Simulation summary

amorphous InGaZnO4 of low density (5.24 g/cm³), Zn atom (neighbours O at 1.84, 1.86, 2.07 and 2.13 Å; nearest metal Zn at 3.13 Å; 2.41 Å from the defect) at interstitial H (charge +1; as a hydroxyl; nearest metals Zn at 2.4 Å, Zn at 2.5 Å, In at 2.7 Å, Ga at 3.5 Å and In at 3.6 Å)
functional: HSE06 ΔSCF on r2SCAN geometries
remark: not checked against measurements; a learned potential made the glass; without the cell's charged background, about 0.2 eV higher per unit of positive charge
Zn 2p binding energy relative to the average for zinc in the defect-free film: -0.10 eV

an interstitial N2 molecule in amorphous In-Ga-Zn oxide (In:Ga:Zn = 2:2:1), charge 0, as an N2 molecule, with N bonded to Zn at 2.25 Å, and N bonded to no metal
functional: r2SCAN meta-GGA
remark: a learned potential made the glass
interatomic distance in the N–N bond: 1.095 angstrom
highest harmonic frequency from a partial Hessian of the defect atoms only: 2379 cm⁻¹
average partial charge of that nitrogen from Bader analysis: -0.03 e

CaTiO3 (perovskite), -2% biaxial strain in the (110) film plane, Pnma symmetry, axes of the pseudocubic cell with a ≤ b
functional: r2SCAN+rVV10
remark: this method missed its lab check; r2SCAN+rVV10 missed a lab check of how strain shifts anatase's soft mode
frequency of the a-polarised soft phonon: 61 cm⁻¹
frequency of the b-polarised soft phonon: 61 cm⁻¹
soft phonon frequency for polarization along c: 185 cm⁻¹
soft-mode fraction of the ionic dielectric constant along a: 0.63
fraction of the b-axis ionic permittivity due to the soft mode: 0.63
soft-mode fraction of the ionic dielectric constant along c: 0.54

Si(100)-(2×1) with two Cl atoms per dimer, one at each end, I atom (in H2ISi; bonded to Si) of reacted SiH2I2 (split into ClH2ISi (with Cl from the slab, with no bond to the surface) and I (on Si)), surface coverage 0.85 nm⁻²
functional: r2SCAN on r2SCAN+rVV10 geometries
remark: other products may be lower
ground-state QTAIM charge of I: -0.56 e
I Bader charge (core-hole state, incl. hole charge): 0.14 e
ΔN_Bader of the adsorbate (core-hole state minus ground state, overestimates charge transfer): 0.20

MnO(OH)2⁻(g) → Mn(OH)2⁻(g) + O(g)
functional: ωB97M-V//ωB97X-D3(BJ)
remark: not checked against measurements; unsure, as CCSD(T) disagrees
dissociation energy D_0: 4.38 eV

reaction MoCl5* + Si* → MoCl4* + SiCl* on Si-terminated tetragonal MoSi2(112)
functional: rev-vdW-DF2
remark: the surface itself rearranges; a lower path, on which other bonds change too, may exist; further bonds break past the saddle
Mo-Cl separation at the saddle point for the dissociating bond: 3.11 angstrom
Cl-Si bond length in the transition state (forming bond): 2.29 angstrom
magnitude of the imaginary frequency at the transition state in the rigid-slab approximation: 150 cm⁻¹
Bader charge on the adsorbate in the transition state (net): -1.51 e
ΔE_ZPE‡ for the forward reaction: -0.02 eV

gas-phase reaction SnI2 → SnI + I
functional: ωB97M-V//PBE0-D3(BJ)
remark: spin-orbit coupling is treated only roughly
bond dissociation enthalpy, ΔH_298: 237.9 kJ/mol
Gibbs free energy change of the reaction at 298 K and 1 bar: 204 kJ/mol
Gibbs free energy change of the reaction at 500 K and 1 bar: 181 kJ/mol
Gibbs free energy change of the reaction at 700 K and 1 bar: 157 kJ/mol

gas-phase reaction W((CH3)3CN)2(N(CH3)2)2 → W(CH3C(CH3)N)((CH3)3CN)(N(CH3)2)2 + CH3
functional: RPBE//PBE0-D3(BJ)
remark: not checked against measurements
enthalpy of reaction at 298 K: 231.9 kJ/mol

InI + F⁻ channel of DEA to gaseous InFI
functional: PBE0-D3(BJ)//ωB97X-D3(BJ)
remark: not checked against measurements
0 K thermochemical limit for the reaction: -0.38 eV

breaking of the Ge-Si bond in a cluster model of SiGe, Ge(SiH3)2F-SiH3, on reaction with HF in the aqueous phase, associative pathway, 3 additional explicit waters, etchant concentration 1 mol/L
functional: PBE0-D3(BJ)/SMD//B3LYP-D4
remark: this method missed its lab check; the change with temperature is unreliable; ωB97M-V's barriers for Ge and SiGe are far above those from measured etch rates
common logarithm of the transition-state theory (TST) rate per bond per second in 1 molar etchant at 80 °C: -11.7

AlH(acac) adsorbed on Al/Rh-terminated RhAl(110), acac: acetylacetonate
functional: r2SCAN+rVV10//rev-vdW-DF2
remark: the same calculation in rev-vdW-DF2 missed its lab check
formation energy ΔE_f with respect to solid aluminum and gaseous CH4, H2O and H2: 1.81 eV

4H-SiC(0001) slab with every top-layer silicon atom terminated by one hydrogen atom, reaction Si-H* + BuSH → Si-SBu* + H2 (BuSH = butanethiol), slab cell with a surface area of 0.98 nm²
functional: rev-vdW-DF2//r2SCAN+rVV10
remark: r2SCAN+rVV10 missed its lab check on barriers; on the hexagonally stacked one of this polytype's two terraces
E_a from the adsorbed state: 2.12 eV
saddle-point energy relative to the isolated reactants: 1.74 eV

wurtzite-phase Al0.67Sc0.33N(0001) layer between two aluminum (111) contacts held at the same potential, 8 cation planes thick, ordered alloy with zigzag chains of the rarer cation, fcc Al strained to fit the film, abrupt single-domain model, with 1/3 O added for each outermost cation at its top interface, polarized toward the top interface, at the interface that the polarization points toward
functional: r2SCAN+rVV10
remark: not checked against measurements; an electrode reconstructed
distance between the film's outermost cation plane and the first electrode plane: 2.79 angstrom
buckling Δz of the first electrode plane: 0.03 angstrom
areal Bader charge density of the nearer half of the electrode: 2.97 e/nm²
average net charge on the film's outermost nitrogen atoms from Bader analysis: -2.23 e
average net charge on the film's outermost oxygen atoms from Bader analysis: -1.84 e
z(outermost N) − z(outermost cations) in the film (z pointing outward): -0.49 angstrom

I2* ⟶ 2 I* on NiSi2(111) with Si termination
functional: rev-vdW-DF2
remark: not checked against measurements
reaction energy for separately adsorbed reactants and products: -1.84 eV

glassy In2O3, O atom (bonded to 3 In; 3.07 Å from the defect) at an O vacancy holding two H (charge 0; as two H on metals; the missing O was bonded to 4 In; nearest metals In at 2.0 Å, In at 2.2 Å, In at 2.3 Å, In at 2.6 Å and In at 3.7 Å)
functional: HSE06 on r2SCAN geometries
remark: such values missed their lab check; a learned potential made the glass
¹⁷O NMR quadrupolar coupling parameter C_Q: 5.85 MHz

amorphous Al2O3 surface with OH at an areal density of 7.2 nm⁻², surface O atom (bonded to 3 Al; accepting an H bond from O; 2.9 Å below the adsorbate-free surface's top heavy atom) beside intact adsorbed WF6, surface coverage 0.90 nm⁻²
functional: r2SCAN+rVV10
remark: one small patch, and a learned potential made the glass; the surface is metastable, as it has a lower form; a bond of the surface opens
minimum O–Al bond length: 1.78 angstrom
distance from O to its farthest bonded Al neighbor: 1.91 angstrom
r(H···A) as hydrogen-bond acceptor from O–H: 1.64 angstrom